In3GaSe3S (R3m) by LDA → effective mass of electrons 0.08 m₀
NiSrBr₆ (R-3) by PBEsol → effective mass of electrons 1.42 m₀
Mg₃SeTe₂ (P-3m1) by r2SCAN → effective mass of electrons 0.25 m₀
monoclinic NbFeO₄ (P2/c) by r2SCAN (remark: doubtful) → effective mass of electrons 3.69 m₀